crystal  space group  method  formation enthalpy [eV/atom]
rhombohedral ZnThN2  #166  HSE06+D3  -1.0
trigonal YZrRe4  #164  GGA-PBE  -0.3
cubic Nb3P4S3  #229  r²SCAN  -0.7
orthorhombic Sr2CuFeO5  #47  r2SCAN+U  -2.1